Within r2SCAN meta-GGA, hexagonal ZrO is found to have a bulk modulus B of 211 GPa.

half-Heusler ScNiBi (space group F-43m) was studied in r2SCAN meta-GGA, where its mean atomic volume equals 19.9 Å³/atom.

The (100) surface of Zn2BiSb3 (space group P21/c) was studied in r2SCAN meta-GGA, where its surface energy equals 0.22 J/m^2.

Within r2SCAN+rVV10 with independent particles and HSE06's gap, at long wavelengths, Nb2I5Br (space group Pmmn) (gap: HSE06, wavelength: 589, thickness: 30) is found to have a zero-frequency IPA refractive index n(0) of 2.73 and a long-wavelength birefringence in the independent-particle approximation of 0.764.

Within HSE06 hybrid DFT, TiSe (space group P63mc) is found to have a max. atomic moment of 1.51 μ_B, a saturation magnetization of 0.00 T and a ferromagnetic stabilization energy relative to the lowest competing magnetic order of -36 meV per magnetic atom.

LuAg3Te3 (space group P-31m) was studied in r2SCAN+rVV10 (remark: with spin-orbit coupling), where its decomposition energy (negative if stable) equals 31 meV per atom.

RhBO3 (space group R-3c) was studied in r2SCAN, Reuss's bound at 300 K, where its bulk modulus in the Reuss approximation at T = 300 K from the r2SCAN meta-GGA equals 211.4 GPa.

Within HSE06 hybrid DFT, HgCd3Sb4AsP3 (space group P21) is found to have a mean atomic volume of 29.6 Å³/atom.

Within G0W0 from r2SCAN, InNb3S6 (space group P6_322) (start: r²SCAN) is found to have a quasiparticle residue ZF at the Fermi surface in G₀W₀ starting from r2SCAN of 0.68, a band narrowing at EF from r2SCAN to G0W0 of -2 % and an occupied quasiparticle bandwidth from one-shot GW on r2SCAN of 1.18 eV.

Within BSE on r2SCAN, SOF2 (space group Pmn21) is found to have a linear dichroism in S K-edge XAS of 1.83 Mb and an energy of the first S K-edge peak below the conduction band minimum (BSE) of 6.5 eV.

Within HSE06 hybrid DFT, La3BiO7 (space group Cmcm) is found to have a computed bandgap energy of 2.93 eV.

Within r2SCAN+U, LiTiMoO4 (space group P4_122) is found to have a modulus of rigidity of 57 GPa and an elastic modulus (E) of 146 GPa.